First-principles data

At the HSE06 on r2SCAN geometries level, Si-doped AlSb (F-43m, 6.25% of Sb sites substituted, 1.1×10²¹ cm⁻³) (periodic array of neutral dopants, at the undoped r2SCAN+rVV10 lattice, no spin-orbit coupling) (remark: not checked against measurements) shows an energy of the conduction valley at L relative to the band edge (undoped host) of 0.191 eV, a change on doping in the energy of the conduction valley at L relative to the band edge of 0.003 eV, an energy of the conduction valley at Γ relative to the band edge (undoped host) of 0.524 eV and a change on doping in the energy of the conduction valley at Γ relative to the band edge of -0.001 eV.